gas-phase ligand exchange Ti(CH3)2Cp2 + SiH3N(CH3)2 → Ti(N(CH3)2)(CH3)Cp2 + SiH3CH3 by transition-state theory with Eckart tunneling on ωB97M-V//ωB97X-D3(BJ) (remark: not checked against measurements) => decadic logarithm of the reaction rate constant in cm³ per molecule per second at 100 °C in the high-pressure limit -41.4, decadic logarithm of the reaction rate constant in cm³ per molecule per second at 200 °C in the high-pressure limit -36.5, decadic logarithm of the reaction rate constant in cm³ per molecule per second at 300 °C in the high-pressure limit -33.3, decadic logarithm of the reaction rate constant in cm³ per molecule per second at 400 °C in the high-pressure limit -31.0